DFT results

Compound & Space group & System & Functional & Near-Fermi-level density of states (DOS, window half-width ≈ 0.2 eV) [states/eV per atom] & Mean carrier speed at the Fermi energy [10⁵ m/s] \\
\hline
MgPdCuGa & F-43m & on the lattice of MgPdCuSi & GAM & 0.284 & 11.24 \\